DFT results

The initial uptake of (2,4-dimethylpentadienyl)(ethylcyclopentadienyl)ruthenium after the inhibitor aniline (100 Pa; a full layer wherever it stays) on bare TiN(100) vs. amorphous SiO₂ (4.1 OH nm⁻²) (precursor at 10 Pa) was studied in transition-state theory on rev-vdW-DF2//r2SCAN+rVV10 (no better than guessing on published processes) (remark: this method missed its lab check on sticking probabilities; first steps on ideal surfaces, not a film's selectivity; one patch of a glass that a learned potential made; the limits are for a further step that takes 1 s or no time; the slab has a lower form; this approach missed its lab check on selectivity; uptake on SiO2 is rough; uptake on TiN(100) is rough), where its log₁₀ of uptake rate on TiN(100) over SiO₂ (lower limit, 150 °C) equals -67.8 and its log10 of the TiN(100)/SiO₂ uptake rate ratio, upper limit, at 150 °C equals -58.4.